Computed values

Within HSE12s, Pd₂TeSe₆ in P3̄1m, No. 162 is found to have a calculated VBM–CBM gap of 0.0 eV. CdHfTiO₅ in Cmc2₁, No. 36 was studied in MACE-MPA-0 (machine-learned potential), where its G_VRH equals 48.49 GPa, its aggregate Young's modulus Y (VRH) equals 130.4 GPa, its Γ-point frequency of the computational cell's topmost phonon branch equals 720.5 cm⁻¹, its νH equals 0.344, its polycrystalline longitudinal elastic wave velocity vl equals 5.702 km/s and its transverse elastic wave velocity in the polycrystal equals 2.778 km/s. A Sb atom occupying a Ge lattice site (Sb_Ge) (site 3 of 6) in ordered Sn₀.₂₅Si₀.₂₅Ge₀.₅ in Pmm2, No. 25 (1 of 16 replaced) was studied in r2SCAN, where its calculated HOMO-LUMO gap equals 0.000 eV. Within r2SCAN-L, a Mn atom occupying a Cr lattice site (Mn_Cr) in NaCaCrH₆ in F4̄3m, No. 216 (1 of 4 replaced) is found to have a calculated widest band gap in the vicinity of the Fermi level of 1.855 eV and a calculated HOMO-LUMO gap of 0.000 eV. Within TM, Mg₂ZnS₂Se in Cmc2₁, No. 36 is found to have a hole effective mass mh* harmonically averaged over directions of 0.642 m₀. A neutral Fe vacancy (V_Fe) (site 1 of 3) in Fe₇Ir in I4/mmm, No. 139 (periodic cell with 32 atoms) was studied in PBEsol+DMFT, where its largest local d moment surviving at long times in the paramagnet equals 2.136 μB and its instantaneous d-shell moment (maximum over sites) equals 2.543 μB. CsMnBiCl₆ in P312, No. 149 was studied in MACE-MPA-0 (machine-learned potential), where its bulk modulus K equals 11 GPa. Within PBEsol, a (010)-oriented surface of Mn₃Ru₂CoAs₃ in Amm2, No. 38 (d_slab = 22.0 Å) is found to have a total magnetic moment per atom of 1.3 Bohr magnetons per atom.